When trigonal BiGa3GeTe7 in P3m1 ((0001)-plane biaxial strain: +0.75%) is calculated with r2SCAN+rVV10 (remark: doubtful: the average over energy may be far from the value at the Fermi level itself, and can even change the other way), the DOS within ~0.4 eV of EF is 0.292 states/eV per atom.
We ran PBE0@PBE on orthorhombic AlB2N3 in Fmm2 and found that its calculated bandgap energy is 4.84 eV.
We ran PET-OMAD-S (machine-learned potential) on orthorhombic NbSb2Ta in Imm2 and found that its ΔEf is -0.13 eV/atom.
We ran DFT (r2SCAN) on SrGaAl2Si in P-3m1 (-1% uniaxial strain along [1-100]) and found that its mean transverse normal strain is 0.357 %.
We ran PET-MAD-S 1.6 (machine-learned potential) on orthorhombic AsIn3P2 in Imm2 and found that its elastic Debye temperature θD is 262.5 K.
We ran DFT (r2SCAN) on monoclinic AgCu4NiSn2 in Pm ((010)-plane biaxial strain: +0.8%) and found that its distance from Sn to its farthest first-shell neighbor is 3.023 Å and its strain perpendicular to the (010) plane is -0.812 %.
When monoclinic AlAs5BIn4P in Cm is calculated with PET-MAD-S 1.6 (machine-learned potential), the frequency of the lowest Γ-point optical mode (negative values denote imaginary frequencies) is 39.28 cm⁻¹.
We ran SevenNet-0 (machine-learned potential) on orthorhombic Bi2O6PbZr in Pmm2 (remark: without LO-TO splitting) and found that its ω_max(Γ) is 678 cm⁻¹.
In experiments on BN (P63/mmc), a = 2.51, c = 6.69 Å (hexagonal, 293 K) and the density is 2.27 g/cm³ (hexagonal, ceramic, sintered). We ran rev-vdW-DF2 on hexagonal BN and found that its unit-cell parameter a is 2.510 Å, its cell parameter along the c axis is 6.547 Å, its mass per unit volume is 2.307 g/cc and its average nearest-neighbour interatomic distance is 1.449 Å.
We ran DFT (PBEsol) on trigonal CGe2Si2Sn in P3m1 and found that its unit-cell parameter a is 3.722 Å, its cell parameter along the c axis is 9.587 Å, its mass per unit volume is 4.796 g/cc and its average nearest-neighbour interatomic distance is 2.209 Å.
When AlInN2 in Cm is calculated with DFT (PBEsol) (remark: doubtful), the ε(0) is 10.9.
We ran DFT (PBE) on MgCdSSe in P3m1 (-2.4% biaxial strain in the (10-10) plane) and found that its cell parameter along the c axis is 6.700 Å, its mass per unit volume is 3.998 g/cc, its average nearest-neighbour interatomic distance is 2.530 Å, its shortest center-to-vertex distance in the Cd coordination polyhedron is 2.544 Å, its distance from Cd to its farthest first-shell neighbor is 2.623 Å and its strain perpendicular to the (10-10) plane is 2.482 %.